First-principles data

Σ41 (910)[001] symmetric tilt grain boundary in bcc W by r2SCAN meta-GGA (remark: this method missed its lab check) -> specific grain boundary energy 1.994 J m-2, ΔV/A 0.17 Å
β-Si3N4(0001) with 6.0 NH2 and 6.0 NH per nm², reaction N-SiH2Cl* + H → N-SiHCl* + H2 (hydrogen abstraction by a radical; following N-H* + SiH2Cl2 → N-SiH2Cl* + HCl; the grafted Si is bonded to one NH of the surface), 1.50 nm² cell by transition-state theory on RPBE//r2SCAN+rVV10 (remark: not checked against measurements) -> log10 of the reaction rate per free site in s⁻¹ from the gas at 1 Torr and 100 °C 4.8, log10 of the reaction rate per free site in s⁻¹ from the gas at 1 Torr and 200 °C 5.0, log10 of the reaction rate per free site in s⁻¹ from the gas at 1 Torr and 300 °C 5.1, log10 of the reaction rate per free site in s⁻¹ from the gas at 1 Torr and 400 °C 5.2
rutile SnO2 (P42/mnm), vacancy of Sn, charge -2, spin 1, about Ci symmetry, nucleus: Sn with 6 O at 2.06 to 2.08 Å, 3.57 Å from the atom with the most spin, mean of 2 alike by r2SCAN on HSE06 geometries (remark: this charge is never the stable one) -> integrated spin magnetization in the atom's Voronoi volume -0.001 electrons
gaseous Sb(vinyl), name: vinylantimony by B2GP-PLYP-D3(BJ)//ωB97X-D3(BJ) (remark: the singlet is spin-contaminated, so the true gap is probably about twice this) -> electronic energy of the singlet state with respect to the triplet state 0.29 eV
ferroelectric LiTaO₃, Ge incorporated on the Ta sublattice (Ge_Ta) by DD-RSH-CAM (remark: this charge state isn't settled) -> dNN(Ge–O) at q = +3 1.72 Å, off-center displacement of Ge (charge state +3) 0.68 Å, dNN(Ge–O) at q = -1 1.85 Å, off-center displacement of Ge (charge state -1) 0.01 Å, dNN(Ge–O) at q = -3 1.99 Å, off-center displacement of Ge (charge state -3) 0.21 Å
otherwise hydrogen-covered silicon (001)-(2×1) surface, reaction PH3(g) → PH2* + H* (dissociative adsorption) at the two atoms of one dimer (bare Ge and bare Ge), 2.36 nm² cell by r2SCAN+rVV10 -> P-Ge internuclear distance across the new bond in the optimized product structure 2.34 Å, H-Ge internuclear distance across the new bond in the optimized product structure 1.54 Å
amorphous In-Zn mixed oxide with a molar In-to-Zn ratio of 1:5, Zn atom (bonded to 4 O; 3.34 Å from the defect) at an O vacancy holding one H (charge +1; as H on metal; the missing O was bonded to 1 In and 3 Zn; nearest metals Zn at 1.9 Å, Zn at 2.0 Å, In at 2.4 Å, Zn at 2.8 Å and Zn at 3.1 Å) by r2SCAN meta-GGA (remark: such values missed their lab check; a learned potential made the glass) -> ⁶⁷Zn C_Q 25.2 MHz, asymmetry parameter of the nuclear quadrupole interaction 0.79
am-HfSiO₄ by DD-PBE0 on r2SCAN+rVV10 cells (remark: a learned potential made the glass) -> calculated E_LUMO − E_HOMO, including tail states 7.52 eV
amorphous phase of In-Ga-Zn-O with 1:1:4 cation stoichiometry, Zn atom (neighbours O at 1.87, 2.03 and 2.24 Å; H at 1.60 Å; nearest metal Ga at 2.69 Å; 1.6 Å from the defect) at interstitial H (charge -1; as H on metal; nearest metals Zn at 1.6 Å, Zn at 1.7 Å, Zn at 2.9 Å, Ga at 3.2 Å and In at 3.5 Å) by r2SCAN ΔSCF (remark: not checked against measurements; a learned potential made the glass; usually not the lowest form at this charge; includes a lasting rearrangement of the glass; without the cell's charged background, about 0.2 eV higher per unit of positive charge) -> XPS chemical shift ΔEb of the Zn 2p level relative to its mean in the defect-free film 0.38 eV
F_O in amorphous In-Ga-Zn-O (In:Ga:Zn = 2:1:1), at an O site originally bonded to In at 2.02 Å, In at 2.06 Å, In at 2.12 Å, Fermi level at the conduction band minimum, against ½F2 and ½O2 by r2SCAN meta-GGA (remark: a learned potential made the glass; not checked against measurements; one site in one model; in a larger cell the conduction band may take its electrons; the ion has left its site, so it's more like an interstitial near a neutral vacancy) -> formation energy of the defect in the -1 charge state -0.04 eV
wurtzite GaN with B on 16.7% of the cation sites, stress-free, one quasi-random Ga40B8N48 cell by r2SCAN+rVV10 (remark: not checked against measurements) -> piezoelectrically stiffened longitudinal sound velocity along the c axis 8.15 km/s
C₂H₂_ad → 2 CH_ad on Pt(111) by r2SCAN+rVV10//rev-vdW-DF2 (remark: the same calculation in rev-vdW-DF2 missed its lab check; no saddle, as the path falls straight to the products) -> barrier along the proposed path, relative to the adsorbed reactant 0.89 eV, E_max of the proposed path vs. gas-phase reactant -2.18 eV
2L Ga₂S₃ (α-In₂Se₃ type, fourfold sides outward, AbBcA BaCcB), sites lettered from the bottom, anions in capitals by HSE06 on r2SCAN+rVV10 geometries (remark: not checked against measurements) -> calculated E_gap 2.66 eV
CH₂C(C)CH₂ adspecies on the Si termination of tetragonal MoSi₂(112) by RPBE//rev-vdW-DF2 (remark: the same calculation in rev-vdW-DF2 missed its lab check) -> ΔEf [CH₄(g)/H₂(g) reference] 4.98 eV
ZrSe₂/ZrSe₂ bilayer in AbC CbA registry with the top layer rotated in plane by 180°, under a vertical pressure of 2 GPa, sites lettered from the bottom, anions in capitals by rev-vdW-DF2 (remark: not checked against measurements; sensitive to the choice of valence shells) -> enthalpy relative to the AbC AcB stacking configuration 140.92 meV per unit cell, interlayer gap Δz between the interfacial atomic planes 3.312 Å
Fe in place of Ti at the 180° domain wall on (100) in tetragonal BaTiO3, with a and b clamped to SrTiO3, charge -1, defect at (0.5, 0.5, 0.5) of the non-polar parent's cell, one defect per 65 Å² of wall, wall moving held flat by r2SCAN on r2SCAN+rVV10 geometries (remark: not checked against measurements; uncorrected for its images' field, which can attract the wall) -> easier-direction activation barrier for a domain-wall step across the defect 0.180 eV, Eb (wall step through the defect, harder direction) 0.180 eV, overall energy barrier for the domain wall to pass the defect, easier direction 0.322 eV, overall migration barrier of the domain wall past the defect in the harder direction 0.322 eV
bixbyite In2O3 (Ia-3), Li on In's site, C2-symmetric In site, charge -2, no free-carrier scattering, 1e20 defects/cm³ by PBEsol (partly with r2SCAN force constants) + T-matrix and Boltzmann transport (remark: the same calculation in r2SCAN missed its lab check on dopants that give free carriers; the defect's scattering is probably a little low; the change in the bonds probably reaches beyond the atoms calculated; rough, as an atom is too loosely held to be harmonic) -> reduction in lattice thermal conductivity at 300 K 16 %, 1/κ_defective − 1/κ_pristine at 300 K 15 m K/kW
CoSi₂ (Fm3̄m, #225), suspended (110)-oriented film, 0.75 nm in thickness,, 4 atomic layers, with 5 Cl atoms/nm² adsorbed in an ordered layer on the top face by r2SCAN meta-GGA (remark: this method missed its lab check on elements' work functions) -> average work function of the top and bottom surfaces 5.02 eV
amorphous SiO2 with 4.1 OH per nm², reaction O-H* + Hf(MeCp)2Me(OMe) → O-Hf(MeCp)2Me* + MeOH (Hf(MeCp)2Me(OMe) = methoxo(methyl)bis(methylcyclopentadienyl)hafnium) at a full inhibitor layer of butylphosphonic acid (bound by BuPO3H2 + OH* → PC4H10O3* + H2O; 3.4 per nm²), less one molecule per cell,, 1.45 nm² cell by optB88-vdW//r2SCAN+rVV10 (remark: not checked against measurements; a spectator ligand has slipped on or left its metal; one patch of a glass that a learned potential made; the separated products may be too high; the slab has a lower form) -> ΔE, separated reactants → separated products 0.48 eV
amorphous InGaZnO4 (cooled at 270 K/ps), hydroxyl's O at interstitial H (charge +1) by r2SCAN with half a core hole (remark: such values missed their lab check; a learned potential made the glass; some sites include a lasting rearrangement of the glass) -> centre of gravity of the oxygen K-edge absorption spectrum in the range 528–548 eV (broadened by 1 eV, calibrated to the experimental ZnO peak), mean for the 3 sites with 1 In and 1 Ga nearest neighbours 540.23 eV, O K-edge XAS centroid (528–548 eV, 1 eV broadening, calibrated to the measured ZnO peak, averaged over the 3 O sites bonded to 1 In, 1 Ga and 1 Zn) 540.23 eV, O K-edge XANES onset energy shift with respect to the same atom in the defect-free host, 16-site average 2.07 eV, defect-induced shift of the O K-edge XAS onset for the same atom (lowest of 16 sites) 1.48 eV, change in onset energy of an atom's O K-edge absorption on introducing the defect, highest of 16 sites 2.87 eV, standard deviation (1σ) of the O K-edge absorption onset shift over 16 sites 0.44 eV
gaseous Rh(MeCp)(C4H6), name: (butadiene)(methylcyclopentadienyl)rhodium by B2GP-PLYP-D3(BJ)//ωB97X-D3(BJ) (remark: not checked against measurements; the ion is at best metastable) -> adiabatic electron affinity (AEA) for forming the rearranged anion -0.55 eV, vertical detachment energy of the isomerized anion 1.44 eV
gas-phase DI channel e⁻ + ReOF → 2e⁻ + ReO⁺ + F by ωB97M-V//ωB97X-D3(BJ) (remark: not checked against measurements; a ground state's spin is unsure) -> thermochemical threshold at 0 K 14.51 eV
gaseous Ir(Me-amd)⁺, doublet, cation of: (N,N'-dimethylacetamidinato)iridium by ωB97X-D3(BJ) -> shortest Ir–N bond length (central atom to ligand) 1.911 Å, maximum centre-to-ligand Ir–N distance 1.930 Å, θ(N–Ir–N) 66 deg
amorphous In-Ga-Zn oxide (In:Ga:Zn = 1:3:6), Zn atom (bonded to 4 O; 2.64 Å from the defect) at interstitial H (charge +1; as a hydroxyl; nearest metals Zn at 2.4 Å, Zn at 2.5 Å, Zn at 2.5 Å, Zn at 2.6 Å and Ga at 2.8 Å) by LAK on r2SCAN geometries (remark: such values missed their lab check; a learned potential made the glass) -> ⁶⁷Zn C_Q 28.8 MHz
one H sitting in an O vacancy of amorphous In-Ga oxide having In:Ga = 1:5, mean over 12 sites with 3 Ga around the site, Fermi level at the conduction band minimum, against ½O2 and ½H2 by HSE06 hybrid DFT (remark: a learned potential made the glass; not checked against measurements; some of its traps are shallow in r2SCAN, and may ionise in a larger cell) -> formation energy of the defect in the -1 charge state 4.47 eV
adsorbate-free GaN(101̄0), etch step *NH2 + *NH → *N + NH3(g) (NH3 forming from NH2 and a neighbouring NH; once the site has reacted with 3 HF), 0.99 nm² cell by RPBE//r2SCAN+rVV10 (remark: not checked against measurements; a better way to the gas may need less; the initial surface may have a lower form) -> overall reaction barrier, taken as the greatest climb from any state to a later one on the energy profile including desorption 3.09 eV
•Ga≡N3 defect near the interface of SiO₂ on polar-face GaN, 0.7 Å into the GaN from interface 1, the Ga face, (0001), of GaN against SiO2, total charge 0, reaction: Ga-H + H′2 → Ga-H′ + HH′ by r2SCAN + transition-state theory with a kT/h prefactor (remark: one path at one site in one model; an end point may not be fully relaxed; more than one step, with one saddle converged; not checked against measurements) -> log10 of the ZPE-corrected forward rate constant in s⁻¹ at 125 °C 4.6, log10 of the ZPE-corrected forward rate constant in s⁻¹ at 400 °C 8.2
gas-phase dissociative electron attachment e⁻ + i-C4H10 → iBu⁻ + H, parent molecule: isobutane by r2SCAN-D4//ωB97X-D3(BJ) (remark: not checked against measurements) -> thermochemical threshold at 0 K 4.17 eV
hydrogenated amorphous silicon carbide (SiC:H) with 42% H (modelled as Si40C44H60), reaction Si-C + H2 → Si-H + H-C of one molecule with one Si-C bond, at one 1.97 Å bond picked for a low transition state, with the attacked Si bonded to 3 C and 1 Si, and the leaving C to 2 H and 2 Si at angles of 103°, 110° and 130° to the bond by PBE0-D3(BJ) on r2SCAN+rVV10 geometries (remark: not checked against measurements; the glass is a bond-switching model) -> pre-reaction complex (PRC) formation energy from the free gas molecule and the empty glass host 0.59 eV
amorphous In-Ga mixed oxide with a molar In-to-Ga ratio of 1:1, O atom (bonded to 3 In; to 4 In and 1 Ga without the defect; 3.53 Å from the defect) at an O vacancy holding two H (charge +2; as one H on metal and a hydroxyl; the missing O was bonded to 1 In and 2 Ga; nearest metals Ga at 1.8 Å, Ga at 1.9 Å, In at 2.4 Å, Ga at 3.4 Å and In at 3.8 Å) by HSE06 on r2SCAN geometries (remark: such values missed their lab check; a learned potential made the glass) -> ¹⁷O quadrupole coupling constant (C_Q) 5.67 MHz
amorphous phase of In-Ga-Zn-O with 5:1:3 cation stoichiometry, O atom (bonded to 3 In and 1 Zn; 3.12 Å from the defect) (the lower in coupling of 2 such) at an O vacancy holding one H (charge +1; as H on metal; the missing O was bonded to 3 In and 1 Zn; nearest metals In at 2.0 Å, In at 2.4 Å, In at 2.5 Å, Zn at 2.9 Å and In at 3.4 Å) by LAK on r2SCAN geometries (remark: such values missed their lab check; a learned potential made the glass; the structure isn't a minimum in HSE06) -> ¹⁷O quadrupole coupling constant (C_Q) -2.43 MHz
the reaction Al(EtCp)I2* → AlI2* + (EtCp)* on Al/Ir-terminated IrAl(110) by harmonic transition-state theory on rev-vdW-DF2 (remark: this method missed its lab check on barriers; the barrier may be too low, as DFT didn't follow the whole path; the barrier may be far too high, as the path may not begin at the reactant's lowest pose) -> log₁₀ of the forward rate constant kf (s⁻¹) at 200 °C 3.6, log₁₀ of the forward rate constant kf (s⁻¹) at 300 °C 5.3, log₁₀ of the forward rate constant kf (s⁻¹) at 400 °C 6.5, base-10 logarithm of the per-site reverse rate constant in s⁻¹ at 300 °C and unit coverages 5.7, common logarithm of the reaction probability per molecule striking the surface from the gas at 300 °C 0.0